Computed values

* low-cristobalite SiO2(101) (single-silanol coverage: 4.9 nm⁻²), band of the bend of OH bonded to Hf and Si (one mode per cell) at the reacting site after the step O-HfCl3* + MeOH → O-HfCl2(OMe)* + HCl (earlier: HfCl4 binds at O-H and loses Cl as HCl), 1.6 nm² supercell: rev-vdW-DF2 (remark: not checked against measurements; the product may have lower forms) per-cell infrared absorption intensity for light polarized normal to the surface 150 km/mol